DFT results

| Formula | Functional | Remark | Reaction energy with each species adsorbed separately [eV] |
|---|---|---|---|
| BH2N(C(CH3)(NCH3))(CH3)* → BHN(C(CH3)(NCH3))(CH3)* + H* on the Cu(111) surface | rev-vdW-DF2 | not checked against measurements | 0.43 |